Computed values

B3LYP-D4/C-PCM with 12 explicit outer waters gives the [CoF₂(H₂O)₄] species in an aqueous medium (octahedral, S = 3/2) a mean bond length from Co to F of 2.060 Å, a mean bond length from Co to water of 2.159 Å, a number of hydrogen bonds donated to the outer waters of 8 and a number of hydrogen bonds accepted from the outer waters of 9.